Task: estimate the r²SCAN result for B3 O6 Sc1 (C2).
Answer: electronic dielectric permittivity εel (r2SCAN meta-GGA) 2.75

Task: estimate the r²SCAN result for S4 Sc2 Y1 (Cmcm).
Answer: ΔHf -2.27 eV atom⁻¹

Task: estimate the r²SCAN result for Cu1 Mn3 Ni2 O24 P6 (R3) (remark: the magnetic order is undecided).
Answer: maximum atomic magnetic moment μ_max 2.50 μ_B, magnetisation μ0M 0.12 T and ferromagnetic stabilization energy relative to the lowest competing magnetic order -7 meV per magnetic atom

Q: What does r2SCAN+rVV10, from the Fermi surface give for tantalum heminitride (P-31m)?
A: The average unscreened plasma frequency is 4.01 eV.

Task: estimate the Boltzmann equation in r2SCAN result for skutterudite Sn3Ir2S3.
Answer: coherence fraction κC/(κP + κC) at 300 K from r2SCAN BTE calculations 1.76 %, lattice thermal conductivity anisotropy ratio κ_max/κ_min at 300 K (BTE, r2SCAN) 1.20, smallest eigenvalue of the κL tensor at 300 K (r2SCAN-BTE) 9.32 W/m·K, average phonon linewidth-to-frequency ratio at 300 K from the Boltzmann transport equation with r2SCAN 0.64 % and κl,avg at T = 300 K (r²SCAN) 9.95 W/m·K

Q: What does r²SCAN give for O5 Te1 Zn2 (Pna21)?
A: The ρ_calc is 6.34 g cm⁻³, the decomposition energy ΔEd (compound minus competing phases) is 86 meV atom⁻¹ and the E_coh per atom is 3.73 eV atom⁻¹.

Task: estimate the r²SCAN result for the (102) surface plane of Al1 Ge2 Si1 Y2 (Pnma).
Answer: γ_surf 0.99 J m-2

Task: estimate the Boltzmann equation in PET-MAD, on a structure that the potential relaxed and DFT didn't result for Ag2ZnGeTe4 (I-4) (temperature: 300).
Answer: relative coherence contribution to the lattice thermal conductivity at 300 K (BTE, machine-learned potential) 4.27 %, Γ_4ph/Γ_total of heat-carrying modes (300 K, BTE, ML potential) 19.1 %, thermal-conductivity-weighted median phonon mean free path at 300 K from the BTE with a machine-learning interatomic potential 78.8 nm, aa component of the lattice thermal conductivity tensor at 300 K (phonon Boltzmann equation, ML interatomic potential) 1.84 W/m·K, lattice thermal conductivity κb at 300 K from BTE calculations with an ML potential 1.84 W/m·K and lattice contribution to the c-axis thermal conductivity at 300 K from Boltzmann transport theory with a machine learning potential (MLP) 1.82 W/m·K

Task: estimate the G₀W₀@r2SCAN result for Ag2 B1 Ga1 S4 (I-4).
Answer: G₀W₀ valence-band complexity factor 2.8, minimum directional hole effective mass (G₀W₀) 0.83 m_e, mh* (G0W0, heaviest direction) 1.85 m_e, assured Nv*K* for holes from single-shot GW 2.8 and assured DOS mass md* for holes from G₀W₀ 2.02 m_e

Task: estimate the r2SCAN+rVV10 result for Ca2 Co1 O3 (Immm).
Answer: ρ_calc 4.29 g cm⁻³, decomposition energy ΔEd (compound minus competing phases) 62 meV atom⁻¹ and E_coh per atom 5.52 eV atom⁻¹

Q: What does AMSET without the carriers' screening of phonons (r2SCAN's bands fitted to HSE06's, with spin-orbit coupling) give for ZnAs2 (P21/c)?
A: The Seebeck coefficient calculated with AMSET at 900 K and a hole concentration of 10¹⁹ cm⁻³ is 405 uV/K, the Fröhlich scattering rate for holes in the pristine material at 900 K is 49.0 per ps, the relative contribution of polar optical phonons to hole scattering in the pure crystal at 900 K is 71 % and the AMSET-predicted p-type electrical conductivity at a carrier density of 10¹⁹ cm⁻³ and T = 900 K is 75 S/cm.

Task: estimate the r²SCAN result for Ga1 In3 P4 (I-42m).
Answer: shear modulus 39 GPa and Young's modulus 99 GPa

Q: What does HSE give for mercury(I) tungstate (C2/c)?
A: The computed minimum direct band gap is 3.14 eV, the computed band gap including spin-orbit coupling is 2.99 eV, the ρ_calc is 9.17 g cm⁻³ and the decomposition energy ΔEd (compound minus competing phases) is -30 meV atom⁻¹.

Q: What does r2SCAN+rVV10 give for Al2 Be1 N4 Si1 (I-42m)?
A: The cell volume per atom is 9.4 Å^3/atom.

Q: What does r²SCAN give for Cd1 Cu2 S1 Se3 Si1 (Cm)?
A: The electronic dielectric permittivity εel (r2SCAN meta-GGA) is 7.99.

Task: estimate the r²SCAN result for Ge3 O12 Sr3 Y2 (Ia-3d).
Answer: cell volume per atom 14.1 Å^3/atom

Q: What does r²SCAN give for LaRuSi2 (P21/m)?
A: The ρ_calc is 6.43 g cm⁻³, the decomposition energy ΔEd (compound minus competing phases) is -25 meV atom⁻¹, the E_coh per atom is 5.77 eV atom⁻¹ and the Fermi-level density of states is 0.42 per eV per atom.

Task: estimate the r²SCAN result for CsGaS2-mC16.
Answer: ΔHf -1.25 eV atom⁻¹

Task: estimate the r²SCAN result for Hf2Cr2C3 (C2/m) (no spin).
Answer: ρ_calc 10.20 g cm⁻³, E_coh per atom 6.62 eV atom⁻¹ and Fermi-level density of states 0.579 per eV per atom

Task: estimate the r²SCAN result for the (211) surface of Ba4UN4 (C2).
Answer: γ_surf 0.27 J m-2

Q: What does r2SCAN+rVV10 give for Hf2 Sb3 Te1 (Cm)?
A: The ΔHf is -0.60 eV atom⁻¹.

Task: estimate the r2SCAN+U result for O8 Sr1 V3 (C2/c).
Answer: shear modulus 36 GPa and Young's modulus 92 GPa

Q: What does GGA-PBEsol give for Al2Ge2O7 (C2/c)?
A: The ρ_calc is 4.07 g cm⁻³ and the decomposition energy ΔEd (compound minus competing phases) is 48 meV atom⁻¹.

Q: What does r2SCAN+rVV10 give for In2SbSe (P4/mmm)?
A: The cell volume per atom is 26.1 Å^3/atom.